{"compound": "Al1 B5 N4 P2", "space_group": "No. 146", "method": "PET-OMAD-S (machine-learned potential)", "lowest optical phonon at the zone centre (negative if imaginary) [cm⁻¹]": 219.6}